Computed values

- ReMo2WB8 in Pm: TM (remark: doubtful: it includes the strain energy of another functional's geometry) MoWB4–ReMoB4 mixing energy (R3m endmembers as reference) -5.801 meV per atom